First-principles data

With r2SCAN meta-GGA, we obtain for substitutional carbon on the sulfur site (C_{S}) (site 2 of 2) in monoclinic ordered Hf0.5Zr1.5S3 in C2/m, monoclinic (1 out of 18) (remark: doubtful: the cells may differ in a second way, such as a distortion that only some of them made, so their differences needn't come from the stated change) a D(E) averaged from about 0.4 eV below to about 0.4 eV above E_F of 0.354 states/eV per atom.
With r2SCAN meta-GGA, we obtain for the tetragonal MgAl2GeN4(1 0 0) surface in I-42m, tetragonal (6.8 Å slab) a surface energy σ of 3.8 J/m^2.
With HISS, we obtain for orthorhombic CoPt5 in Amm2, orthorhombic a largest local magnetic moment (spin contribution) of 2.539 Bohr magnetons.
Calculations on tetragonal NbW3Mo2 in P4/mmm, tetragonal with GGA-PBEsol yield a mean atomic volume of 16 A^3/atom.
Calculations on the neutral hydrogen interstitial (H_{i}) in tetragonal BaMn2As2O in P4/mmm, tetragonal (calculated in a cell of 24 atoms) with DFT-LDA yield a D(E) averaged from about 0.4 eV below to about 0.4 eV above E_F of 0.636 states/eV per atom, a spin polarisation in the vicinity of the Fermi level of -1.58 %, a M_tot per cell of 0.652 Bohr magnetons and a largest local magnetic moment (spin contribution) of 3.011 Bohr magnetons.
Calculations on L12 TiCo3 in Pm-3m, cubic with SCAN (remark: doubtful) yield a net magnetization of 0.7 μB per atom.
Calculations on the trigonal LaAuZnAs2(11-20) surface in P3m1, trigonal (8.6 Å slab) with vdW-DF3-opt1 yield an EA of 3.5 eV.
Calculations on RbSrSb in P4/nmm with r2SCAN meta-GGA yield a bulk modulus B of 16 GPa.
Calculations on tetragonal MnRh2Sb in I4/mmm, tetragonal with MACE-MPA-0 (machine-learned potential) yield a bulk modulus B of 174 GPa.
With r²SCAN+SOC, we obtain for the tetragonal Nb2Mo3(1 1 0) surface in P4/mmm, tetragonal (4.5 Å slab) (remark: doubtful: it includes the strain energy of another functional's geometry) a surface energy σ of 2.8 J/m^2.
Calculations on the (100) surface of MgLaRhGe2 in I-4m2 (8.3 Å film) with HSE06 hybrid DFT yield a calculated band gap E_g of 0.0 eV.
With r²SCAN+SOC, we obtain for PbSnPo2 in R-3m (remark: doubtful: the gap is so narrow that the bands may be crossed or inverted) a calculated direct gap E_g,dir of 0.262 eV.